First-principles data

| formula | space group | case | method | remark | result |
|---|---|---|---|---|---|
| BaCoCu2O4 | P4/mmm, no. 123 | on the lattice of SrCoCu2O4 | mTASK | - | net magnetic moment μ 0.29 μB/atom |
| CuAg3 | Pm-3m, no. 221 | on the lattice of PdAg3 | GGA-PBEsol | - | resistivity ρ at 300 K 2.8 μΩ-cm |
| Ta3Ir2In3 | P-62m | - | SevenNet-l3i5 (machine-learned potential) | doubtful: it relaxed to a cell whose proportions differ from the given one's by over 8% | bulk modulus 146 GPa |
| rutile WO2 | P42/mnm | +0.5% biaxial strain in the (100) plane | HSEsol+SOC | - | computed energy gap 0.00 eV |
| RhNiP | P-62m, no. 189 | - | HSE | - | computed energy gap 0.00 eV |
| Sn4PbGeSi2 | Cm | -1.5% biaxial strain in the (001) plane | HSE | - | V/N 29.2 Å³ per atom |
| W2MoGeC4 | P3m1 | on the lattice of W2MoSiC4 | HSE12s+SOC | - | computed energy gap 0.00 eV |
| AuPbAsO4 | P-1, no. 2 | - | GGA-PBEsol | - | V/N 16.0 Å³ per atom |